BrCl<sub>5</sub>Pt<sub>3</sub> (space group Cm, monoclinic) was studied in r2SCAN+rVV10, where its volume equals 23.4 Å^3/atom.
Within DFT-r2SCAN, Ca2LuRuO6 (space group P42/n) is found to have a calculated smallest direct band-gap energy E<sub>g</sub>,dir of 1.41 eV.
O3-lithium cobalt dioxide was studied in r2SCAN+U+rVV10, where its calculated density equals 5.15 g/cm^3 and its energy relative to the most stable decomposition products equals -59 meV atom⁻¹. Experiment gives LiCoO2 (R-3m) a density of 5.05 g/cm³ (layered rhombohedral).
FeO<sub>4</sub>Ru (space group Cmmm, orthorhombic) was studied in r2SCAN+U, where its largest local moment equals 3.87 μB, its net magnetization equals 0.39 T and its unsigned degree of spin polarisation at E<sub>F</sub> equals 9 %.
Within DFT-PBE, HfO<sub>4</sub>Pb<sub>2</sub> (space group C2/c, monoclinic) is found to have a calculated density of 7.70 g/cm^3, an energy relative to the most stable decomposition products of 37 meV atom⁻¹ and a cohesive energy per atom of 5.61 eV/atom.
Ga<sub>2</sub>Ti<sub>3</sub> (space group P4/mbm, tetragonal) was studied in DFT-r2SCAN, where its ΔE<sub>f</sub> equals -0.47 eV/atom.
Within DFT-r2SCAN, V<sub>4</sub>CNH<sub>2</sub> (space group P2/c, monoclinic) is found to have a ΔE<sub>f</sub> of -0.67 eV/atom.
Within DFT-HSE06, Lu₄AsP₃ (space group R3̄m) is found to have a calculated E<sub>g</sub> of 0.00 eV.
MnF<sub>4</sub> (manganese(IV) fluoride) (space group I4<sub>1</sub>md, tetragonal) was studied in DFT-r2SCAN, where its largest local moment equals 2.31 μB, its net magnetization equals 0.62 T and its FM stabilisation energy against the most favourable competing order equals 1 meV per magnetic atom.
AlCuP<sub>2</sub>Se<sub>6</sub> (space group P31c, trigonal) was studied in DFT-HSE06, where its calculated smallest direct band-gap energy E<sub>g</sub>,dir equals 2.26 eV.
Ca<sub>2</sub>O<sub>6</sub>RhRu (space group C2/m, monoclinic) was studied in DFT-r2SCAN, where its ΔE<sub>f</sub> equals -2.00 eV/atom.
Within vdW-DF-cx, BaPb2I6 (space group P-62m) is found to have a net magnetic moment μ of 0.00 μB per atom.
Within DFT-r2SCAN, C<sub>2</sub>ReSc (space group P6<sub>3</sub>/mmc, hexagonal) is found to have a net magnetic moment μ of 0.00 μB per atom.
Within DFT-r2SCAN, Na2MoO3 (space group C2/m) is found to have a net magnetic moment μ of 0.00 μB per atom.
Within DFT-PBEsol, BRh<sub>3</sub>Sc (space group Pmmm, orthorhombic) (remark: the magnetic order is undecided) is found to have a largest local moment of 1.03 μB, a net magnetization of 0.03 T and an unsigned degree of spin polarisation at E<sub>F</sub> of 4 %.
K<sub>2</sub>TiO<sub>3</sub> (potassium metatitanate) (space group Cmcm, orthorhombic) was studied in DFT-r2SCAN, where its calculated density equals 3.04 g/cm^3, its energy relative to the most stable decomposition products equals -49 meV atom⁻¹ and its cohesive energy per atom equals 5.14 eV/atom. Experimentally, it has a density of 3.1 g/cm³.
Within spin-polarised G0W0@HSE06, FeO (space group I4/mmm) is found to have a height of the lowest empty d state above the conduction band bottom from one-shot GW on top of HSE06 of 1.19 eV.
Fe4SiO5(PO4)F (space group I-4m2) was studied in r2SCAN+U, where its calculated smallest direct band-gap energy E<sub>g</sub>,dir equals 0.96 eV.
AsBr₂H (space group Cmc2₁) was studied in rev-vdW-DF2, where its calculated density equals 3.98 g/cm^3.
Cs<sub>3</sub>Sb<sub>2</sub>Br<sub>9</sub> (caesium antimony bromide) (space group P-3m1, trigonal) was studied in r2SCAN+rVV10, where its calculated density equals 4.40 g/cm^3, its energy relative to the most stable decomposition products equals -34 meV atom⁻¹ and its cohesive energy per atom equals 2.87 eV/atom.
Within DFT-r2SCAN, VO2 (space group Pbca) is found to have a calculated density of 4.50 g/cm^3, an energy relative to the most stable decomposition products of 6 meV atom⁻¹, a cohesive energy per atom of 6.06 eV/atom and a density of states at the Fermi energy of 0.06 per eV per atom. In experiments on VO2 (P21/c), the density is 4.65 g/cm³ (specific gravity) and the cohesive energy is 5.96 eV per atom (heats of formation).
Within DFT-r2SCAN, B<sub>2</sub>CoFeRe<sub>2</sub> (space group Pmc2<sub>1</sub>, orthorhombic) is found to have a ΔE<sub>f</sub> of -0.18 eV/atom.
Cs<sub>2</sub>PdBr<sub>4</sub> (cesium tetrabromopalladate) (space group P4/mmm, tetragonal) was studied in optB86b-vdW, where its calculated density equals 4.05 g/cm^3 and its energy relative to the most stable decomposition products equals 23 meV atom⁻¹.
La<sub>3</sub>O<sub>12</sub>V<sub>4</sub> (space group Pmm2, orthorhombic) was studied in DFT-PBE, where its G equals 84 GPa and its E-modulus equals 219 GPa.
Within r2SCAN+rVV10, Cr<sub>6</sub>Cu<sub>3</sub>Li<sub>4</sub>Se<sub>12</sub> (space group P1, triclinic) is found to have a calculated density of 5.40 g/cm^3, an energy relative to the most stable decomposition products of 99 meV atom⁻¹, a cohesive energy per atom of 3.77 eV/atom and a density of states at the Fermi energy of 0.16 per eV per atom.
Within r2SCAN+rVV10, BiI<sub>2</sub>O<sub>2</sub>Y (space group P4mm, tetragonal) is found to have a ΔE<sub>f</sub> of -2.07 eV/atom.
AlGe<sub>2</sub>LiP<sub>4</sub> (space group I-4, tetragonal) was studied in r2SCAN+rVV10, where its volume equals 20.0 Å^3/atom.
KMo2F7 (space group Fm-3m) was studied in r2SCAN+U, where its largest local moment equals 1.74 μB, its net magnetization equals 0.00 T and its FM stabilisation energy against the most favourable competing order equals -94 meV per magnetic atom.
Within r2SCAN+rVV10, Zr2TiI6 (space group P-3m1) is found to have a largest local moment of 1.51 μB, a net magnetization of 0.00 T, an unsigned degree of spin polarisation at E<sub>F</sub> of 0.0 % and a FM stabilisation energy against the most favourable competing order of -106 meV per magnetic atom.
TlLuF4 (space group Pmc21) was studied in DFT-HSE06, where its calculated smallest direct band-gap energy E<sub>g</sub>,dir equals 4.58 eV.
Within DFT-r2SCAN, NiPZr (space group P6<sub>3</sub>/mmc, hexagonal) is found to have a compression modulus of 186 GPa.
AgO (argentic oxide) (space group P4/mmm, tetragonal) was studied in DFT-PBE, where its largest local moment equals 0.27 μB, its net magnetization equals 0.17 T, its unsigned degree of spin polarisation at E<sub>F</sub> equals 47 % and its FM stabilisation energy against the most favourable competing order equals 17 meV per magnetic atom.